Formula  Symmetry  System  Theory  Remark  Result
AgCo₇Ta₄  R3̄m  neutral missing Ta atom (V_{Ta}) (next to 3 Ag, 9 Co and 4 Ta), 36-atom cell  DFT (PBEsol)  -  electronic DOS in a window of about ±0.4 eV centered on the Fermi energy 1.178 states/eV per atom; maximum local spin moment 0.000 Bohr magnetons
CoRh₄  C2/m  (100) face, 11.4 Å film  PBEsol+SOC  -  net magnetization 0.42 μB/atom
GaN₄Sc₃  P4̄3m  -  r2SCAN meta-GGA  -  energy at which optical absorption first reaches 10 per micrometre 3.620 eV; reflectivity at 589 nm 20.50 %; 589 nm refractive index 2.655; extinction coefficient at 589 nm 0.000; 193 nm refractive index 2.378; extinction coefficient at 193 nm 1.741
O₃RuSr  I4/mcm  substitutional Sc impurity at the Ru site (Sc_{Ru}), 1 in 8  r2SCAN meta-GGA  -  electronic DOS in a window of about ±0.4 eV centered on the Fermi energy 0.214 states/eV per atom; spin polarization around the Fermi energy -82.74 %; net spin magnetization integrated over the cell 15 Bohr magnetons; maximum local spin moment 1.448 Bohr magnetons
GeSi₂Ta₃Ti₃  P6̄2m  -  r2SCAN meta-GGA  -  stiffness matrix element C33 262.5 GPa; stiffness matrix element C44 115.5 GPa; Hill-averaged Poisson ratio 0.280; longitudinal sound velocity v_l (polycrystalline) 5.747 km/s; transverse elastic wave velocity in the polycrystal 3.175 km/s; θ_D from the mean sound velocity 419.2 K
Cl₆FeFr₂Na  Fm3̄m  -  r2SCAN+rVV10  doubtful: it includes the strain energy of another functional's geometry  E_form -1.88 eV/atom
A15 AuTi₃  -  substitutional Ta impurity at the Ti site (Ta_{Ti}), 1 in 24  r2SCAN+rVV10  -  substitution energy 0.31 eV
AlCo₂Ti  Imm2  (100) face, 4.6 Å film  DFT (PBEsol)  -  γ_surf 2.69 J m-2
Al₂S₃  Cmc2₁  -  r2SCAN+D3(BJ)  -  m_h* (harmonic average over directions) 1.048 m0; Hill-averaged shear modulus G_H 26.28 GPa; E_Hill 66.14 GPa; Hill-averaged Poisson ratio 0.259
Ba2TiSe4  P21/m  neutral Ba vacancy (11-fold site), 28-atom cell, from the pure elements  r2SCAN meta-GGA  -  E_form 7.41 eV
Mg5NiO6  C2/m  neutral O vacancy (site 2 of 2), 36-atom cell  r2SCAN meta-GGA  -  average outward displacement of the defect's nearest neighbors -0.002 Å; max. displacement of host atoms 0.216 Å
AuSn  P4/mmm  (110) face, 19.5 Å film  r2SCAN meta-GGA  -  γ_surf 0.42 J m-2
AlCa₂Ga₄Zn₃  P4̄m2  neutral missing Ca atom (V_{Ca}), 40-atom cell  DFT-LDA  -  electronic DOS in a window of about ±0.4 eV centered on the Fermi energy 0.312 states/eV per atom
Nb2IrSi2  C2/m  Al substituting for Si (next to 1 Ir, 7 Nb and 1 Si), 1 in 12  r2SCAN meta-GGA  -  cell parameter a 10.05 Å; unit-cell parameter b 3.801 Å; unit-cell edge length c 9.185 Å; mean distance between the dopant and its 9 nearest neighbours 2.710 Å; change in average atomic volume 0.615 %
Ba4Sr2Ca3  C2/m  (100) surface, 9.4 Å film  DFT-LDA  doubtful  electronic DOS in a window of about ±0.2 eV centered on the Fermi energy 1.711 states/eV per atom
Ag₂GeS₂Se  Cmc2₁  (110) face, 18.0 Å film  HSE12s  doubtful: it includes the strain energy of another functional's geometry  γ_surf 0.26 J m-2